DFT results

crystal & symmetry & case & theory & remark & interatomic distance of the most elongated Hf-N neighbor pair at 50% strain in tension [Å] \\
\hline
hafnium nitride & Fm-3m & stretched along [111], otherwise unconstrained & r2SCAN meta-GGA & past the first instability in r2SCAN & 2.634 \\